Calculated properties

At the optB88-vdW level, the (110) surface of B2 NiAl (space group Pm-3m) (8.2 Å film) shows a surface energy of 1.65 J/m².

According to AM05, an In5P4As(11-20) slab (space group R3m) (thickness t = 4.2 Å) (remark: doubtful: it includes the strain energy of another functional's geometry) has a surface energy of 0.48 J/m².

According to LDA, a Ta2VC3(001) slab (space group Immm) (thickness t = 13.7 Å) has a surface energy of 4.05 J/m².

At the SevenNet-0 (machine-learned potential) level, a Hf2ZrC3(10-10) slab (space group P-3m1) (thickness t = 5.7 Å) shows a surface energy of 3.68 J/m².

According to PET-OMAD-S (machine-learned potential), an Ag3Zn(111) slab (space group Pm-3m) (thickness t = 9.2 Å) has a surface energy of 1.00 J/m².

According to WC, a phenacite-type Ge3N4(0001) slab (thickness t = 6.2 Å) (remark: doubtful: it includes the strain energy of another functional's geometry) has a surface energy of 2.06 J/m².

At the Tersoff (force field) level, a C2Si(11-20) slab (space group P3m1) (thickness t = 4.4 Å) shows a surface energy of 1.53 J/m².

According to PET-OMAD-S (machine-learned potential), a WMoC(11-20) slab (space group P3m1) (thickness t = 4.5 Å) has a surface energy of 3.42 J/m².

At the LDA level, an InGa2Al2As5(010) slab (space group Cm) (thickness t = 6.2 Å) shows a surface energy of 0.86 J/m².

At the CHGNet 0.3.0 (machine-learned potential) level, a ThCr2Si2-type BaCo2As2(101) slab (thickness t = 3.8 Å) shows a surface energy of 0.72 J/m².

At the vdW-DF level, a C49 HfSi2(001) slab (space group Cmcm) (thickness t = 9.1 Å) (remark: doubtful: it includes the strain energy of another functional's geometry) shows a surface energy of 1.31 J/m².

According to LDA, a hcp Lu(0001) slab (thickness t = 8.0 Å) (remark: doubtful: it includes the strain energy of another functional's geometry) has a surface energy of 1.32 J/m².